Calculations on Mo$_4$ZnGeC$_2$ (space group P$\bar{6}$m2, no. 187) with DFT (r2SCAN) yield a mean imaginary dielectric constant ε₂ due to interband transitions at wavelengths of 800 to 2500 nm of 35.

Calculations on Mg2CrF6 (space group P42/mnm) with r2SCAN+U yield a spontaneous magnetization of 0.45 T.